LiScO2 [I41/amd]; DFT-r2SCAN; crystal density 3.44 g/cc; formation energy ΔE_cp relative to the most competing phases -68 meV per atom; atomization energy per atom 6.06 eV/atom
magnesium manganese fluoride (Mg2MnF6) [P42/mnm], (100)-oriented surface; r2SCAN+U; surface energy 0.8 J/m²